We ran PBE0@PBE on In3AlGaAs5(010) (space group Cm, No. 8) (4.2 Å thin film) and found that its ionization energy is 5.95 eV. We ran r2SCAN on CuS2 (copper disulphide) (space group Pa-3, No. 205) and found that its E_form is -0.21 eV/atom. When BiSbS3 (space group P21/m, No. 11) is calculated with PBEsol+D3(BJ) (remark: doubtful: it includes the strain energy of another functional's geometry), the E_form is -0.43 eV/atom. We ran MACE-MPA-0 (machine-learned potential) on Rb2AgInBr6 (space group Fm-3m, No. 225) and found that its volume per atom is 34.7 Å³ per atom. We ran PBEsol on a neutral Ti vacancy (VTi) (site 2 of 2) in ZrTi3O8 (space group C222, No. 21) (36-atom supercell) and found that its calculated largest energy gap near the Fermi level is 2.127 eV and its calculated energy separation between the highest filled and lowest empty states is 0.000 eV. We ran WC on bcc caesium (remark: doubtful: the pseudopotential, basis or grid may have caused an error) and found that its DOS near E_F (about ±0.4 eV) is 0.882 states/eV per atom. We ran PBE on Si at the N position (SiN) in ScAlN2 (space group R-3m, No. 166) (doped with 7.14% silicon) and found that its lattice parameter a is 3.149 angstrom, its cell length c is 14.96 angstrom, its average distance from the dopant site to its 6 nearest neighbors is 2.463 angstrom and its relative change in volume per atom is 7.078 %. We ran PBE on an ultrathin sheet of WMoO6 (space group Pm, No. 6) (thickness 1 layer) (remark: doubtful: it includes the strain energy of another functional's geometry) and found that its E_form is -1.99 eV/atom. When AuZr2(001) (space group I4/mmm, No. 139) (22.8 Å thin film) is calculated with LDA, the DOS near E_F (about ±0.2 eV) is 0.892 states/eV per atom. We ran LDA on Zn substituting for Al in In2AlAsSb2 (space group P3m1) (1 in 4) and found that its DOS near E_F (about ±0.4 eV) is 0.147 states/eV per atom. We ran PET-MAD-S 1.6 (machine-learned potential) on a (010)-oriented surface of MoGe2 (molybdenum digermanide) (space group Pnma, No. 62) (6.9 Å thin film) and found that its surface formation energy is 1.86 J/m^2. When LiMg2 (space group P-3m1, No. 164) is calculated with PBE, the DOS near E_F (about ±0.4 eV) is 0.432 states/eV per atom.